DFT results

According to r2SCAN+rVV10, a surface Ru atom (bonded to 9 Ru, and to O and C of the adsorbate; 1.2 Å below the adsorbate-free surface's top heavy atom; one of 3 alike) beside intact adsorbed tricarbonyl(2,3-dimethylbutadiene)ruthenium on Ru(0001)-p(2×2)-O (θ = 1/4, hcp sites) (θ = 0.99 nm⁻²) (remark: at best metastable, as a reacted form is lower) has a shortest bond length Ru-Ru of 2.55 Å, a longest bond length Ru-Ru of 2.75 Å, a bond length Ru-O (to the adsorbate) of 2.14 Å and a bond length Ru-C (to the adsorbate) of 2.17 Å.